Calculated properties

Q: What does HSE06 give for monoclinic HfMo3C2N2 (space group C2/m)?
A: The heat of formation is -0.41 eV atom⁻¹.

Task: estimate the LDA result for orthorhombic chromium sulfide chloride (CrSCl) (space group Pmmn) (biaxially strained by -1% in the (001) plane).
Answer: largest atomic spin magnetic moment 2.700 μB, magneto-crystalline anisotropy energy per atom (positive values indicate an easy axis) -0.019 meV per atom, MAE density (easy axis if positive) -0.152 MJ/m³ and m_L (most magnetic element) -0.028 μB

Task: estimate the MACE-MPA-0 (machine-learned potential) result for TiNbMo5 (space group Fmm2) (+1% uniaxial strain along [010]).
Answer: energy difference ΔE with respect to the unstrained lattice 1.062 meV per atom and tension-positive uniaxial stress 2.112 GPa

Q: What does r2SCAN give for trigonal Sc3As2Se (space group P-3m1)?
A: The V/N is 20.6 Å³ per atom.

Q: What does r2SCAN give for orthorhombic Hg2Sn2AsSb3 (space group Amm2)?
A: The V/N is 33.5 Å³ per atom.

Task: estimate the rev-vdW-DF2 result for monoclinic bismuth telluride (Bi2Te3) (space group C2/m) (2 GPa).
Answer: a 15.49 Å, lattice parameter b 4.296 Å, cell length c 9.632 Å, density ρ 8.315 g/cm3, average nearest-neighbour interatomic distance 2.992 Å and d_min(Bi–first shell) 2.975 Å
When Bi2Te3 (tellurobismuthite, R-3m) at ambient pressure is measured, the density is 7.642 g/cm³ (natural mineral, Dahlonega).

Q: What does PET-OMAD-S (machine-learned potential) give for tetragonal intermetallic ZrIr2Pt (space group P4/mmm)?
A: The minimum optical phonon frequency ω_min at the Γ point (imaginary modes negative) is 131.3 1/cm.

Q: What does rMS-RPBEl give for FeCo7 (space group P4/mmm)?
A: The electronic DOS in a window of about ±0.2 eV centered on the Fermi energy is 0.581 states/eV per atom, the spin polarization near E_F is -55.15 % and the largest atomic spin magnetic moment is 2.766 μB.